| formula | space group | theory | remark | highest zone-center phonon frequency [cm⁻¹] |
|---|---|---|---|---|
| Hf3NbMn4 | Pmmm | MACE-MPA-0 (machine-learned potential) | without LO-TO splitting | 213 |
| InGa6P7 | I-4m2 | PET-OMat-S (machine-learned potential) | without LO-TO splitting | 372 |
| Zr8In4Cd3Ga | I4/mmm | PET-OMat-S (machine-learned potential) | without LO-TO splitting | 211 |
| TaTi5Pt2 | P-4m2 | HSE | without LO-TO splitting | 330 |
| KHBr2 | R-3m | HISS | without LO-TO splitting | 702 |
| Sc2B3N5 | I-4m2 | GGA-PBEsol | without LO-TO splitting | 1016 |
| Cd6SSe4Te | P3m1 | PET-OMat-S (machine-learned potential) | without LO-TO splitting | 204 |
| MgZr4In5 | P4/mmm | PET-OMAD-S (machine-learned potential) | without LO-TO splitting | 227 |